compound, symmetry, system, theory, remark, result
luzonite-type Ga0.75Al0.25As, -, "Cd substituting for Ga, atomically ordered alloy", DD-RSH-CAM, this method missed its lab check, highest stable charge 0.00 e; lowest stable charge -1 e
ceria (ceric oxide), Fm-3m, Cr substituting for Ce, r²SCAN with HSE06 band edges, a further charge may be stable; this method missed its lab check, highest stable charge 2 e
Aurivillius-phase strontium bismuth tantalum oxide, Cmc2_1, Ga substituting for Sr, DD-RSH-CAM, this method missed its lab check, highest stable charge 1 e; lowest stable charge -1 e
YAl3N4, Cm, "Ag substituting for Y, atomically ordered alloy", r²SCAN with HSE06 band edges, a further charge may be stable, highest stable charge 2 e; lowest stable charge -2 e
LiNbO3-type lithium metatantalate, -, Pd substituting for Ta, r²SCAN with HSE06 band edges, a further charge may be stable, highest stable charge 2 e
rhombohedral Bi2Te3, R-3m, "vanadium (V, which isn't a vacancy) on Bi's site", DD-RSH-CAM, a further charge may be stable; this method missed its lab check, highest stable charge 0.00 e; lowest stable charge -1 e
ordered In0.75Al0.25As, P-43m, "K at an interstitial site, atomically ordered alloy", HSE06 hybrid DFT, a lower state may be missing; this method missed its lab check, highest stable charge 1 e; lowest stable charge 0.00 e
ordered In0.25Al0.75As, P-43m, "Co at an interstitial site, atomically ordered alloy", DD-RSH-CAM, a lower state may be missing; a further charge may be stable; this method missed its lab check, highest stable charge 2 e; lowest stable charge 0.00 e
MgAl2O4 spinel, Fd-3m, Pd on Al's site, HSE06 hybrid DFT, -, highest stable charge 1 e; lowest stable charge -3 e
ordered GeSe0.25S0.75, P-1, "Ti substituting for Ge, alloy with ordered site occupancy, 2i crystallographic site with 3 adjacent sulfur atoms, 2.44 Å away on average", HSE06 hybrid DFT, this method missed its lab check, highest stable charge 1 e
MgZn7Se8, F-43m, "Bi on Se's site, an ordered alloy, on the 16e site with 4 Zn neighbours at a mean 2.47 Å", HSE06 hybrid DFT, a charge may not be stable; not checked against measurements, highest stable charge 2 e
MgZnO2, Pmc21, "interstitial B, an ordered alloy", HSE06 hybrid DFT, a lower state may be missing; this method missed its lab check, highest stable charge 3 e; lowest stable charge 0.00 e
bromellite (beryllium monoxide), -, Au substituting for Be, HSE06 hybrid DFT, a further charge may be stable, highest stable charge 2 e; lowest stable charge -3 e
rock-salt PbSe, Fm-3m, Sb on Se's site, DD-RSH-CAM, this method missed its lab check, highest stable charge 0.00 e; lowest stable charge -1 e
zinc blende cadmium(II) telluride, -, Na substituting for Cd, HSE06 hybrid DFT, a further charge may be stable; not checked against measurements, highest stable charge 0.00 e; lowest stable charge -1 e
ordered Ga0.5Al0.5Sb, P-4m2, "Sn substituting for Sb, atomically ordered alloy", r²SCAN+rVV10 with HSE06 band edges, this method missed its lab check, highest stable charge 0.00 e; lowest stable charge -1 e